Simulation summary

* YCrSi (P4/nmm): HSE06 hybrid DFT (remark: not the ground state; doubtful) formation energy -0.09 eV per atom
* MoW2B6 (R-3m): r2SCAN meta-GGA formation energy -0.13 eV per atom